Formula & System & Functional & Remark & Result \\
\hline
clean Cu(111) & reaction HfCl4 → HfCl3* + Cl* at a full inhibitor layer of acetylacetone (enol) (bound by Hacac → C5H7O2* + ½ H2; 2.7 per nm²), less one molecule per cell,, 10 Pa gas pressure, 1.48 nm² cell & transition-state theory on r²SCAN+rVV10 & not checked against measurements; its electronic state is in doubt; with estimated vibrations & Arrhenius activation energy of the reaction from the adsorbed state at 250 °C 1.00 eV; log10 of the forward prefactor in s⁻¹ at 250 °C, with the adsorbed state as the initial state 13.1; lg(k/s⁻¹) for the reaction starting from the adsorbed state, 250 °C 3.4; log10 of the gross forward rate per site in s⁻¹ at 250 °C, not corrected for the reverse reaction 3.4 \\
clean W(110) & reaction Mo(CO)6 → Mo(CO)5* + CO* at a full inhibitor layer of butanal (bound by butanal → C4H7O* + ½ H2; 4.0 per nm²), 10 Pa gas pressure, 1.48 nm² cell & transition-state theory on rev-vdW-DF2//r²SCAN+rVV10 & not checked against measurements; from a constrained structure, not a true saddle; the inhibitors move aside, over an unknown barrier; with estimated vibrations & Arrhenius activation energy of the reaction from the adsorbed state at 250 °C 1.29 eV; lg(k/s⁻¹) for the reaction starting from the adsorbed state, 250 °C -2.4; decadic logarithm of the reverse reaction rate constant, k in s⁻¹, at 250 °C -0.5; log10 of the gross forward rate per site in s⁻¹ at 250 °C, not corrected for the reverse reaction -13.2 \\